compound, space group, case, functional, E_surf [J/m^2]
Ba2 Dy1 Nb1 O6(111) slab, Fm-3m, "outermost layer a half-occupied layer of Dy, subsurface BaO3", r2SCAN meta-GGA, 1.56
CsBiNb2O7, Pmc21, "(100) surface, ending in half a plane of Cs over O", r2SCAN meta-GGA, 0.28